First-principles data

| Formula | Space group | Case | Theory | Result |
|---|---|---|---|---|
| YLuSb | P4/nmm | on the lattice of YScSb | r2SCAN meta-GGA | avg. NN distance rNN 3.061 angstrom; average Lu-site bond length (8 nearest neighbors) 3.101 angstrom |
| chalcopyrite copper indium telluride | - | +2% biaxial strain in the (001) plane, other dimensions held | HSE06 hybrid DFT | avg. NN distance rNN 2.701 angstrom; minimum first-shell distance around Cu 2.654 angstrom; first-shell Cu bond distance (max.) 2.654 angstrom |
| Ir2Fe | No. 164 | spins 120° spiral | DFT (PBEsol) | avg. NN distance rNN 2.570 angstrom |
| C10H8N6 | P21/c | +2.25% shear strain between [100] and [010] | HSE06+D3 | avg. NN distance rNN 1.158 angstrom; minimum first-shell distance around C 1.076 angstrom; first-shell C bond distance (max.) 1.445 angstrom |